At the PBEsol on HSE06 geometries level, a N_O-Zn_Ga pair in InGaZnO₄ (P2/m) (Ga and Zn ordered in rows, charge +1, spin 1/2, on the O site with 2 Ga and 2 Zn at a mean 1.99 Å, about Cs symmetry, nucleus: In with 5 O at 2.10 to 2.17 Å, 4.1 Å from the atom with the most spin, mean of 2 alike) (remark: this charge is never the stable one; the isotropic part lacks core polarization) shows an isotropic hyperfine coupling constant a_iso for ¹¹⁵In of -4.48 MHz and an anisotropic ¹¹⁵In hyperfine interaction constant b (A∥ = a + 2b) of 0.85 MHz.
At the r2SCAN on HSE06 geometries level, a v_In center in c-In₂O₃ (charge -2, spin 1/2, on the In site with 6 O at a mean 2.19 Å, about C1 symmetry, nucleus: In with 6 O at 2.11 to 2.24 Å, 2.23 Å from the atom with the most spin) (remark: this charge is never the stable one; the isotropic part lacks core polarization) shows an isotropic hyperfine coupling constant a_iso for ¹¹⁵In of -148 MHz and an anisotropic ¹¹⁵In hyperfine interaction constant b (A∥ = a + 2b) of 1.01 MHz.